[r2SCAN shifted to the HSE06 gap + SOC] C20H26Cl6N6O4Pu (P-1): n (λ = 589 nm, E at 15° to a) = 1.60, RI at 589 nm (vibration direction 34° from b) = 1.78, refractive index (589 nm, 50° from c) = 1.95
[r2SCAN+rVV10 shifted to the HSE06 gap] CsRbGeI4 (I4mm): refractive index perpendicular to the c axis at 589 nm = 2.99, RI at 589 nm (along c) = 2.28
[r2SCAN+rVV10 shifted to the HSE06 gap] C16H22N10O10 (P-1): n (λ = 589 nm, E at 8° to a) = 1.60, RI at 589 nm (vibration direction 32° from b) = 1.82, refractive index (589 nm, 14° from c) = 1.98
[r2SCAN shifted to the HSE06 gap] K2AuPO4 (P2_1/m): n (λ = 589 nm, E at 24° to a) = 1.69, refractive index (589 nm, 28° from c) = 1.79, refractive index at 589 nm for light polarized along b = 2.04
[r2SCAN+rVV10 shifted to the HSE06 gap] (HCl)2(Br2) (P-1): n (λ = 589 nm, E at 38° to a) = 1.58, refractive index (589 nm, 35° from c) = 1.74, RI at 589 nm (vibration direction 41° from b) = 2.37
[r2SCAN shifted to the HSE06 gap] Eu2GeO4(CO3) (P-1): refractive index (589 nm, 22° from c) = 1.96, n (λ = 589 nm, E at 35° to a) = 2.08, RI at 589 nm (vibration direction 34° from b) = 2.10
[r2SCAN+rVV10 shifted to the HSE06 gap] Rb2K2BeP2 (R-3m): refractive index perpendicular to the c axis at 589 nm = 2.24, RI at 589 nm (along c) = 2.71
[r2SCAN+rVV10 shifted to the HSE06 gap] Cs3OAt (P63/mmc): refractive index perpendicular to the c axis at 589 nm = 1.96, RI at 589 nm (along c) = 2.00